Simulation summary

HSE06 gives Ga_{Si}-Cuᵢ in alpha-quartz silica in P3₂21, trigonal (charge -1, spin 1/2, about C1 symmetry, nucleus: O with 2 Si at 1.60 to 1.72 Å and 1 Cu at 2.29 Å, 2.29 Å from the atom with the most spin) (remark: this charge is never the stable one) a ¹⁷O A_iso of -187 MHz, an A_dip(¹⁷O) (A∥ = A_iso + 2A_dip) of -21.3 MHz, a ¹⁷O quadrupolar coupling constant CQ of -4.74 MHz, an asymmetry parameter η of 0.29, a N↑ − N↓ in the atom's Voronoi cell of 0.144 electrons and an integrated s spin density inside the atomic PAW sphere of 0.020 electrons.
HSE06 predicts that In_{Hf}-Lu_{Hf} in baddeleyite-type hafnium oxide (charge -1, spin 1/2, about C1 symmetry, nucleus: O with 2 Hf at 2.01 to 2.03 Å and 1 Lu at 2.25 Å, 2.79 Å from the atom with the most spin) (remark: this charge is never the stable one) has a l = 1 component of the spin population in the atom's PAW sphere of 0.020 electrons.